When gaseous GeOCl (name: chlorooxogermanium) is calculated with G0W0@ωB97X-D3(BJ)//ωB97X-D3(BJ) (remark: not checked against measurements), the electron binding energy of occupied level 13, numbered downward from the highest with degenerate levels taken together is 29.4 eV.
When gaseous BCl2(NC4H8) (name: dichloro(pyrrolidino)borane) is calculated with G0W0@ωB97X-D3(BJ)//ωB97X-D3(BJ), the electron binding energy of occupied level 13, numbered downward from the highest with degenerate levels taken together is 15.9 eV, the electron binding energy of occupied level 14, numbered downward from the highest with degenerate levels taken together is 17.2 eV, the electron binding energy of occupied level 15, numbered downward from the highest with degenerate levels taken together is 18.0 eV and the electron binding energy of occupied level 16, numbered downward from the highest with degenerate levels taken together is 19.9 eV.
When gaseous SnMeF2 (name: difluoro(methyl)tin) is calculated with G0W0@ωB97X-D3(BJ)//ωB97X-D3(BJ) (remark: not checked against measurements), the electron binding energy of occupied level 13, numbered downward from the highest with degenerate levels taken together is 34.9 eV.
When gaseous Ni(PF3)3 (name: tris(trifluorophosphine)nickel) is calculated with G0W0@ωB97X-D3(BJ)//ωB97X-D3(BJ) (remark: not checked against measurements), the electron binding energy of occupied level 13, numbered downward from the highest with degenerate levels taken together is 38.5 eV and the electron binding energy of occupied level 14, numbered downward from the highest with degenerate levels taken together is 39.9 eV.
When gaseous Sn(NEtMe) (name: (ethylmethylamido)tin) is calculated with G0W0@ωB97X-D3(BJ)//ωB97X-D3(BJ) (remark: not checked against measurements), the electron binding energy of occupied level 13, numbered downward from the highest with degenerate levels taken together is 19.3 eV, the electron binding energy of occupied level 14, numbered downward from the highest with degenerate levels taken together is 21.6 eV, the electron binding energy of occupied level 15, numbered downward from the highest with degenerate levels taken together is 23.9 eV and the electron binding energy of occupied level 16, numbered downward from the highest with degenerate levels taken together is 27.2 eV.
When gaseous Sb(OH)2 (name: dihydroxoantimony) is calculated with G0W0@ωB97X-D3(BJ)//ωB97X-D3(BJ) (remark: not checked against measurements), the electron binding energy of occupied level 13, numbered downward from the highest with degenerate levels taken together is 19.0 eV and the electron binding energy of occupied level 14, numbered downward from the highest with degenerate levels taken together is 30.6 eV.
We ran G0W0@ωB97X-D3(BJ)//ωB97X-D3(BJ) on gaseous AlHPh (name: hydrido(phenyl)aluminium) (remark: not checked against measurements) and found that its electron binding energy of occupied level 13, numbered downward from the highest with degenerate levels taken together is 15.5 eV, its electron binding energy of occupied level 14, numbered downward from the highest with degenerate levels taken together is 17.2 eV, its electron binding energy of occupied level 15, numbered downward from the highest with degenerate levels taken together is 19.4 eV, its electron binding energy of occupied level 16, numbered downward from the highest with degenerate levels taken together is 23.4 eV and its electron binding energy of occupied level 17, numbered downward from the highest with degenerate levels taken together is 26.2 eV.
We ran G0W0@ωB97X-D3(BJ)//ωB97X-D3(BJ) on gaseous MoHCl2 (name: dichlorohydridomolybdenum) (remark: not checked against measurements) and found that its electron binding energy of occupied level 13, numbered downward from the highest with degenerate levels taken together is 24.8 eV.
When gaseous tBu-amd (name: the neutral radical of the N,N'-di-tert-butylacetamidinato ligand) is calculated with G0W0@ωB97X-D3(BJ)//ωB97X-D3(BJ) (remark: not checked against measurements), the electron binding energy of occupied level 13, numbered downward from the highest with degenerate levels taken together is 13.8 eV, the electron binding energy of occupied level 14, numbered downward from the highest with degenerate levels taken together is 14.1 eV, the electron binding energy of occupied level 15, numbered downward from the highest with degenerate levels taken together is 14.2 eV, the electron binding energy of occupied level 16, numbered downward from the highest with degenerate levels taken together is 14.6 eV, the electron binding energy of occupied level 17, numbered downward from the highest with degenerate levels taken together is 14.9 eV and the electron binding energy of occupied level 18, numbered downward from the highest with degenerate levels taken together is 15.3 eV.
When gaseous Fe(CO)4(SMe2) (name: tetracarbonyl(dimethyl sulfide)iron) is calculated with G0W0@ωB97X-D3(BJ)//ωB97X-D3(BJ) (remark: not checked against measurements), the electron binding energy of occupied level 13, numbered downward from the highest with degenerate levels taken together is 16.1 eV, the electron binding energy of occupied level 14, numbered downward from the highest with degenerate levels taken together is 16.3 eV, the electron binding energy of occupied level 15, numbered downward from the highest with degenerate levels taken together is 16.6 eV, the electron binding energy of occupied level 16, numbered downward from the highest with degenerate levels taken together is 18.4 eV, the electron binding energy of occupied level 17, numbered downward from the highest with degenerate levels taken together is 19.1 eV and the electron binding energy of occupied level 18, numbered downward from the highest with degenerate levels taken together is 20.7 eV.
We ran G0W0@ωB97X-D3(BJ)//ωB97X-D3(BJ) on gaseous YH(tBu)2 (name: bis(tert-butyl)hydridoyttrium) (remark: not checked against measurements) and found that its electron binding energy of occupied level 13, numbered downward from the highest with degenerate levels taken together is 31.5 eV.
We ran G0W0@ωB97X-D3(BJ)//ωB97X-D3(BJ) on gaseous IrCp(C2Me2)(CO) (name: (2-butyne)(carbonyl)(cyclopentadienyl)iridium) (remark: not checked against measurements) and found that its electron binding energy of occupied level 13, numbered downward from the highest with degenerate levels taken together is 14.6 eV, its electron binding energy of occupied level 14, numbered downward from the highest with degenerate levels taken together is 14.8 eV, its electron binding energy of occupied level 15, numbered downward from the highest with degenerate levels taken together is 14.9 eV, its electron binding energy of occupied level 16, numbered downward from the highest with degenerate levels taken together is 15.6 eV, its electron binding energy of occupied level 17, numbered downward from the highest with degenerate levels taken together is 16.0 eV and its electron binding energy of occupied level 18, numbered downward from the highest with degenerate levels taken together is 17.8 eV.
When gaseous Cr(C2H4)(CO)4 (name: tetracarbonyl(ethylene)chromium) is calculated with G0W0@ωB97X-D3(BJ)//ωB97X-D3(BJ) (remark: not checked against measurements), the electron binding energy of occupied level 13, numbered downward from the highest with degenerate levels taken together is 16.6 eV, the electron binding energy of occupied level 14, numbered downward from the highest with degenerate levels taken together is 18.5 eV, the electron binding energy of occupied level 15, numbered downward from the highest with degenerate levels taken together is 19.2 eV, the electron binding energy of occupied level 16, numbered downward from the highest with degenerate levels taken together is 20.2 eV, the electron binding energy of occupied level 17, numbered downward from the highest with degenerate levels taken together is 24.9 eV and the electron binding energy of occupied level 18, numbered downward from the highest with degenerate levels taken together is 34.3 eV.
When gaseous ZrCl3(hfac) (name: trichloro(hexafluoroacetylacetonato)zirconium) is calculated with G0W0@ωB97X-D3(BJ)//ωB97X-D3(BJ) (remark: not checked against measurements), the electron binding energy of occupied level 13, numbered downward from the highest with degenerate levels taken together is 16.1 eV, the electron binding energy of occupied level 14, numbered downward from the highest with degenerate levels taken together is 16.7 eV, the electron binding energy of occupied level 15, numbered downward from the highest with degenerate levels taken together is 16.7 eV, the electron binding energy of occupied level 16, numbered downward from the highest with degenerate levels taken together is 17.0 eV, the electron binding energy of occupied level 17, numbered downward from the highest with degenerate levels taken together is 17.4 eV and the electron binding energy of occupied level 18, numbered downward from the highest with degenerate levels taken together is 17.6 eV.
When gaseous AuMe(C2H4) (name: (ethylene)(methyl)gold) is calculated with G0W0@ωB97X-D3(BJ)//ωB97X-D3(BJ) (remark: not checked against measurements), the electron binding energy of occupied level 13, numbered downward from the highest with degenerate levels taken together is 25.6 eV.
We ran G0W0@ωB97X-D3(BJ)//ωB97X-D3(BJ) on gaseous GaBrI (name: bromoiodogallium) (remark: not checked against measurements) and found that its electron binding energy of occupied level 13, numbered downward from the highest with degenerate levels taken together is 27.5 eV and its electron binding energy of occupied level 14, numbered downward from the highest with degenerate levels taken together is 27.5 eV.
We ran G0W0@ωB97X-D3(BJ)//ωB97X-D3(BJ) on gaseous SnCl2(OMe) (name: dichloro(methoxo)tin) (remark: not checked against measurements) and found that its electron binding energy of occupied level 13, numbered downward from the highest with degenerate levels taken together is 15.0 eV, its electron binding energy of occupied level 14, numbered downward from the highest with degenerate levels taken together is 15.6 eV, its electron binding energy of occupied level 15, numbered downward from the highest with degenerate levels taken together is 15.8 eV, its electron binding energy of occupied level 16, numbered downward from the highest with degenerate levels taken together is 17.0 eV, its electron binding energy of occupied level 17, numbered downward from the highest with degenerate levels taken together is 17.3 eV and its electron binding energy of occupied level 18, numbered downward from the highest with degenerate levels taken together is 22.4 eV.
When gaseous Ga(EtCp)Me (name: (ethylcyclopentadienyl)(methyl)gallium) is calculated with G0W0@ωB97X-D3(BJ)//ωB97X-D3(BJ) (remark: not checked against measurements), the electron binding energy of occupied level 13, numbered downward from the highest with degenerate levels taken together is 14.8 eV, the electron binding energy of occupied level 14, numbered downward from the highest with degenerate levels taken together is 15.4 eV, the electron binding energy of occupied level 15, numbered downward from the highest with degenerate levels taken together is 16.6 eV, the electron binding energy of occupied level 16, numbered downward from the highest with degenerate levels taken together is 17.6 eV, the electron binding energy of occupied level 17, numbered downward from the highest with degenerate levels taken together is 17.8 eV and the electron binding energy of occupied level 18, numbered downward from the highest with degenerate levels taken together is 20.3 eV.
When gaseous IrCl3(NH2) (name: amidotrichloroiridium) is calculated with G0W0@ωB97X-D3(BJ)//ωB97X-D3(BJ) (remark: not checked against measurements), the electron binding energy of occupied level 13, numbered downward from the highest with degenerate levels taken together is 13.5 eV, the electron binding energy of occupied level 14, numbered downward from the highest with degenerate levels taken together is 13.6 eV, the electron binding energy of occupied level 15, numbered downward from the highest with degenerate levels taken together is 14.2 eV, the electron binding energy of occupied level 16, numbered downward from the highest with degenerate levels taken together is 14.7 eV, the electron binding energy of occupied level 17, numbered downward from the highest with degenerate levels taken together is 17.1 eV and the electron binding energy of occupied level 18, numbered downward from the highest with degenerate levels taken together is 18.7 eV.
When gaseous Pd(acac)2 (name: bis(acetylacetonato)palladium) is calculated with G0W0@ωB97X-D3(BJ)//ωB97X-D3(BJ) (remark: not checked against measurements), the electron binding energy of occupied level 13, numbered downward from the highest with degenerate levels taken together is 13.1 eV, the electron binding energy of occupied level 14, numbered downward from the highest with degenerate levels taken together is 13.5 eV, the electron binding energy of occupied level 15, numbered downward from the highest with degenerate levels taken together is 13.7 eV, the electron binding energy of occupied level 16, numbered downward from the highest with degenerate levels taken together is 14.2 eV, the electron binding energy of occupied level 17, numbered downward from the highest with degenerate levels taken together is 14.3 eV and the electron binding energy of occupied level 18, numbered downward from the highest with degenerate levels taken together is 14.3 eV.
When gaseous C6H5F (name: fluorobenzene) is calculated with G0W0@ωB97X-D3(BJ)//ωB97X-D3(BJ) (remark: not checked against measurements), the electron binding energy of occupied level 13, numbered downward from the highest with degenerate levels taken together is 20.2 eV, the electron binding energy of occupied level 14, numbered downward from the highest with degenerate levels taken together is 20.5 eV, the electron binding energy of occupied level 15, numbered downward from the highest with degenerate levels taken together is 23.9 eV, the electron binding energy of occupied level 16, numbered downward from the highest with degenerate levels taken together is 24.0 eV, the electron binding energy of occupied level 17, numbered downward from the highest with degenerate levels taken together is 27.0 eV and the electron binding energy of occupied level 18, numbered downward from the highest with degenerate levels taken together is 37.8 eV.
When gaseous FeOCl (name: chlorooxoiron) is calculated with G0W0@ωB97X-D3(BJ)//ωB97X-D3(BJ) (remark: not checked against measurements; a ground state's spin is unsure), the electron binding energy of occupied level 13, numbered downward from the highest with degenerate levels taken together is 27.5 eV and the electron binding energy of occupied level 14, numbered downward from the highest with degenerate levels taken together is 29.4 eV.
We ran G0W0@ωB97X-D3(BJ)//ωB97X-D3(BJ) on gaseous GeOBr (name: bromooxogermanium) (remark: not checked against measurements) and found that its electron binding energy of occupied level 13, numbered downward from the highest with degenerate levels taken together is 29.2 eV.
We ran G0W0@ωB97X-D3(BJ)//ωB97X-D3(BJ) on gaseous Cu(nacnac)(SMe2) (name: (dimethyl sulfide)(N,N'-dimethyl-2,4-pentanediiminato)copper) (remark: not checked against measurements) and found that its electron binding energy of occupied level 13, numbered downward from the highest with degenerate levels taken together is 12.2 eV, its electron binding energy of occupied level 14, numbered downward from the highest with degenerate levels taken together is 12.5 eV, its electron binding energy of occupied level 15, numbered downward from the highest with degenerate levels taken together is 13.3 eV, its electron binding energy of occupied level 16, numbered downward from the highest with degenerate levels taken together is 13.6 eV, its electron binding energy of occupied level 17, numbered downward from the highest with degenerate levels taken together is 13.9 eV and its electron binding energy of occupied level 18, numbered downward from the highest with degenerate levels taken together is 14.1 eV.